Computed values

r²SCAN run on N vacancy close to the Si(001)/Si2N2O interface, distance to interface 1 = 1.4 Å, in a-Si2N2O, Si coordination number 3 (remark: one site in one model; shallow levels aren't counted) finished: stable defect charge state q from VBM to CBM of Si = 1 e